{"compound": "SrV2O6 (strontium metavanadate)", "space_group": "C2/m, No. 12", "method": "MS0", "remark": "doubtful: it includes the strain energy of another functional's geometry", "formation energy [eV/atom]": -2.73}